Simulation summary

ZrSiC2 in P63mc was studied in GGA-PBEsol, where its hole effective mass (harmonic mean over directions) equals 0.640 m_e.